diamond (carbon), substitutional F atom, defect charge +2, spin magnetic moment 1 μB by HSE06 hybrid DFT (remark: from a small supercell, whose images affect the defect strongly) -> shortest F–C interatomic distance 1.48 Å, bond-stretching force constant k between F and its nearest C neighbor 2.2 eV/Å², distance from F to each of its 2nd to 3rd closest C neighbors 1.91 Å, F–C stretching force constant for the 2nd to 3rd nearest C atoms 0.0 eV/Å², interatomic distance r(F–C) to the 4th closest C atom 1.92 Å, spring constant along the line from fluorine to the 4th closest carbon atom -1.8 eV/Å²